rutile stannic oxide (P4$_{2}$/mnm), substitutional Tc impurity at the Sn site (TcSn), charge +2, spin 1/2, about D2h symmetry, nucleus: O with 3 Sn at 2.05 to 2.07 Å, 3.62 Å from the atom with the most spin, mean of 4 alike | PBEsol on HSE06 geometries | ¹⁷O isotropic hyperfine coupling constant: -1.03 MHz | electron–nuclear dipolar coupling constant T for ¹⁷O (A∥ = A$_{iso}$ + 2T): -0.52 MHz | oxygen-17 quadrupole coupling constant (QCC): 6.61 MHz | spin density integrated over the atom's Voronoi cell: 0.002 electrons
monoclinic zirconium dioxide, Sc–Nb defect pair (ScZr–NbZr), charge -1, spin 1/2, about C1 symmetry, nucleus: O with 1 Nb at 2.04 Å and 2 Zr at 2.05 to 2.18 Å, 2.04 Å from the atom with the most spin | HSE06 | ¹⁷O isotropic hyperfine coupling constant: 2.27 MHz | electron–nuclear dipolar coupling constant T for ¹⁷O (A∥ = A$_{iso}$ + 2T): -3.22 MHz | oxygen-17 quadrupole coupling constant (QCC): -1.37 MHz | asymmetry parameter of the electric-field-gradient (EFG) tensor: 0.69 | spin density integrated over the atom's Voronoi cell: 0.026 electrons | l = 1 component of the spin population in the atom's PAW sphere: 0.003 electrons
α-quartz SiO2 (P3221), Ge on Si's site next to S on O's site, charge -1, spin 1/2, about C1 symmetry, nucleus: O with 1 Si at 1.58 Å and 1 Ge at 1.82 Å, 1.82 Å from the atom with the most spin | HSE06 (remark: a lower, rearranged state exists) | ¹⁷O isotropic hyperfine coupling constant: -28.7 MHz | electron–nuclear dipolar coupling constant T for ¹⁷O (A∥ = A$_{iso}$ + 2T): -2.33 MHz | oxygen-17 quadrupole coupling constant (QCC): -5.91 MHz | asymmetry parameter of the electric-field-gradient (EFG) tensor: 0.36 | spin density integrated over the atom's Voronoi cell: 0.015 electrons | spin-up minus spin-down s occupation in the atom's PAW sphere: 0.003 electrons
HfSiO$_{4}$ (hafnium orthosilicate) (I4$_{1}$/amd), Al–Al defect pair (AlSi–AlSi), charge -1, spin 1/2, about Cs symmetry, nucleus: O with 1 Al at 1.81 Å and 2 Hf at 2.19 to 2.33 Å, with the most spin | HSE06 (remark: this charge is never the stable one) | ¹⁷O isotropic hyperfine coupling constant: -46.3 MHz | electron–nuclear dipolar coupling constant T for ¹⁷O (A∥ = A$_{iso}$ + 2T): -121 MHz | oxygen-17 quadrupole coupling constant (QCC): -13.9 MHz | asymmetry parameter of the electric-field-gradient (EFG) tensor: 0.16 | spin density integrated over the atom's Voronoi cell: 0.811 electrons | spin-up minus spin-down s occupation in the atom's PAW sphere: 0.012 electrons
MgO (magnesia), Ti–B defect pair (TiMg–BMg), charge -1, spin 1, about Cs symmetry, nucleus: O with 1 B at 1.35 Å, 4 Mg at 2.02 to 2.26 Å and 1 Ti at 2.28 Å, 2.28 Å from the atom with the most spin | DD-PBE0 on HSE06 geometries | ¹⁷O isotropic hyperfine coupling constant: -8.37 MHz | electron–nuclear dipolar coupling constant T for ¹⁷O (A∥ = A$_{iso}$ + 2T): 3.15 MHz | oxygen-17 quadrupole coupling constant (QCC): 0.84 MHz | spin density integrated over the atom's Voronoi cell: 0.051 electrons
zircon-type ZrSiO$_{4}$, H–vacancy defect pair (H$_\text{i}$–V$_\text{O}$), charge 0, spin 1/2, about Cs symmetry, nucleus: O with 1 Si at 1.63 Å and 2 Zr at 2.18 to 2.20 Å, 2.18 Å from the atom with the most spin | HSE06 (remark: this charge is never the stable one) | ¹⁷O isotropic hyperfine coupling constant: 9.30 MHz | electron–nuclear dipolar coupling constant T for ¹⁷O (A∥ = A$_{iso}$ + 2T): -1.54 MHz | spin density integrated over the atom's Voronoi cell: 0.043 electrons | spin-up minus spin-down s occupation in the atom's PAW sphere: -0.001 electrons | l = 1 component of the spin population in the atom's PAW sphere: -0.011 electrons
cubic Y2O3 (Ia-3), Si on Y's site next to Zr on Y's site, charge +1, spin 1/2, on the Y site with 6 O at a mean 2.28 Å and the Y site with 6 O at a mean 2.28 Å, about C1 symmetry, nucleus: O with 4 Y at 2.24 to 2.31 Å, 4.25 Å from the atom with the most spin | HSE06 (remark: this charge is never the stable one) | ¹⁷O isotropic hyperfine coupling constant: -11.0 MHz | electron–nuclear dipolar coupling constant T for ¹⁷O (A∥ = A$_{iso}$ + 2T): -2.30 MHz | oxygen-17 quadrupole coupling constant (QCC): -0.95 MHz | asymmetry parameter of the electric-field-gradient (EFG) tensor: 0.19 | spin density integrated over the atom's Voronoi cell: 0.042 electrons | spin-up minus spin-down s occupation in the atom's PAW sphere: 0.001 electrons
HfZrO$_{4}$ (HZO) (Pc), substitutional Y impurity at the Hf site (YHf), polar orthorhombic phase, Hf and Zr in alternate (001) planes, charge 0, spin 1/2, about C1 symmetry, nucleus: O with 2 Hf at 2.13 to 2.21 Å, 1 Zr at 2.29 Å and 1 O at 2.36 Å, with the most spin | HSE06 (remark: a lower, rearranged state exists; the defect's images may have set the spin's place) | ¹⁷O isotropic hyperfine coupling constant: -53.5 MHz | electron–nuclear dipolar coupling constant T for ¹⁷O (A∥ = A$_{iso}$ + 2T): -97.0 MHz | oxygen-17 quadrupole coupling constant (QCC): -9.88 MHz | asymmetry parameter of the electric-field-gradient (EFG) tensor: 0.05 | spin density integrated over the atom's Voronoi cell: 0.618 electrons | spin-up minus spin-down s occupation in the atom's PAW sphere: 0.011 electrons
3C-SiC (F-43m), C on Si's site next to O on C's site, 3C polytype, charge +1, spin 1/2, about C3v symmetry, nucleus: O with 3 Si at 1.84 Å, part of the defect, 2.77 Å from the atom with the most spin | HSE06 | ¹⁷O isotropic hyperfine coupling constant: -44.4 MHz | electron–nuclear dipolar coupling constant T for ¹⁷O (A∥ = A$_{iso}$ + 2T): -0.87 MHz | oxygen-17 quadrupole coupling constant (QCC): 6.78 MHz | asymmetry parameter of the electric-field-gradient (EFG) tensor: 0.00 | spin density integrated over the atom's Voronoi cell: 0.015 electrons | spin-up minus spin-down s occupation in the atom's PAW sphere: 0.005 electrons
monoclinic HfO2 (P21/c), Pb on Hf's site, charge +1, spin 1/2, about C1 symmetry, nucleus: O with 3 Hf at 2.05 to 2.13 Å, 2.66 Å from the atom with the most spin | r2SCAN on HSE06 geometries (remark: in a test radical the isotropic part was over 25% off the all-electron value) | ¹⁷O isotropic hyperfine coupling constant: -7.71 MHz | electron–nuclear dipolar coupling constant T for ¹⁷O (A∥ = A$_{iso}$ + 2T): -10.2 MHz
antiferrodistortive STO, substitutional Rh impurity at the Ti site (RhTi), charge 0, spin 1/2, about C1 symmetry, nucleus: O with 1 Rh at 1.93 Å, 1 Ti at 2.02 Å and 3 Sr at 2.65 to 2.75 Å, 1.93 Å from the atom with the most spin | DD-PBE0 on HSE06 geometries (remark: some of the distortion may be the host's own) | ¹⁷O isotropic hyperfine coupling constant: -6.52 MHz | electron–nuclear dipolar coupling constant T for ¹⁷O (A∥ = A$_{iso}$ + 2T): -17.9 MHz | oxygen-17 quadrupole coupling constant (QCC): -5.33 MHz | spin density integrated over the atom's Voronoi cell: 0.109 electrons
ZnO (zinc(II) oxide), S–S defect pair (SO–SO), charge +1, spin 1/2, about Cs symmetry, nucleus: O with 4 Zn at 1.93 to 1.99 Å, 3.36 Å from the atom with the most spin, mean of 4 alike | r2SCAN on HSE06 geometries (remark: this charge is never the stable one; in a test radical the isotropic part was over 25% off the all-electron value) | ¹⁷O isotropic hyperfine coupling constant: -1.76 MHz | electron–nuclear dipolar coupling constant T for ¹⁷O (A∥ = A$_{iso}$ + 2T): -2.66 MHz
anatase titania (I4$_{1}$/amd), substitutional Ni impurity at the Ti site (NiTi), charge +2, spin 1, about C2 symmetry, nucleus: O with 1 Ni at 1.84 Å and 2 Ti at 2.16 to 2.37 Å, with the most spin, mean of 2 alike | DD-PBE0 on HSE06 geometries (remark: a lower, rearranged state exists) | ¹⁷O isotropic hyperfine coupling constant: -25.6 MHz | electron–nuclear dipolar coupling constant T for ¹⁷O (A∥ = A$_{iso}$ + 2T): -63.9 MHz | oxygen-17 quadrupole coupling constant (QCC): -12.1 MHz | spin density integrated over the atom's Voronoi cell: 0.892 electrons
β-gallium(III) oxide (C2/m), Li–Ca defect pair (LiGa–CaGa), charge -2, spin 1/2, on the Ga site with 4 O at a mean 1.84 Å and the Ga site with 6 O at a mean 2.00 Å, about C1 symmetry, nucleus: O with 1 Ga at 1.93 Å, 1 Li at 1.95 Å and 1 Ca at 2.28 Å, with the most spin | r2SCAN on HSE06 geometries (remark: in a test radical the isotropic part was over 25% off the all-electron value) | ¹⁷O isotropic hyperfine coupling constant: -92.6 MHz | electron–nuclear dipolar coupling constant T for ¹⁷O (A∥ = A$_{iso}$ + 2T): -124 MHz
sapphire (aluminum oxide), vacancy–Zn defect pair (VAl–ZnAl), charge -1, spin 3/2, about C1 symmetry, nucleus: O with 2 Al at 1.85 to 1.91 Å and 1 Zn at 2.14 Å, 3.12 Å from the atom with the most spin | DD-PBE0 on HSE06 geometries (remark: the ground state is unsure) | ¹⁷O isotropic hyperfine coupling constant: -17.8 MHz | electron–nuclear dipolar coupling constant T for ¹⁷O (A∥ = A$_{iso}$ + 2T): -40.6 MHz | oxygen-17 quadrupole coupling constant (QCC): -14.7 MHz | spin density integrated over the atom's Voronoi cell: 0.802 electrons
quartz-type germania, H–Al defect pair (H$_\text{i}$–Al$_\text{Ge}$), charge +1, spin 1/2, about C1 symmetry, nucleus: O with 1 Al at 1.82 Å and 1 Ge at 1.83 Å, with the most spin | HSE06 (remark: HSE06, which gave the structure, may spread the hole too far) | ¹⁷O isotropic hyperfine coupling constant: -49.3 MHz | electron–nuclear dipolar coupling constant T for ¹⁷O (A∥ = A$_{iso}$ + 2T): -120 MHz | oxygen-17 quadrupole coupling constant (QCC): -12.1 MHz | asymmetry parameter of the electric-field-gradient (EFG) tensor: 0.82 | spin density integrated over the atom's Voronoi cell: 0.796 electrons | spin-up minus spin-down s occupation in the atom's PAW sphere: 0.012 electrons
GaP (gallium(III) phosphide), H–O defect pair (H$_\text{i}$–O$_\text{P}$), charge +1, spin 1/2, about Cs symmetry, nucleus: O with 1 H at 0.99 Å and 2 Ga at 2.03 to 2.04 Å, part of the defect, 3.17 Å from the atom with the most spin | HSE06 (remark: this charge is never the stable one) | ¹⁷O isotropic hyperfine coupling constant: -120 MHz | electron–nuclear dipolar coupling constant T for ¹⁷O (A∥ = A$_{iso}$ + 2T): -11.3 MHz | oxygen-17 quadrupole coupling constant (QCC): 5.85 MHz | asymmetry parameter of the electric-field-gradient (EFG) tensor: 0.49 | spin density integrated over the atom's Voronoi cell: 0.071 electrons | spin-up minus spin-down s occupation in the atom's PAW sphere: 0.013 electrons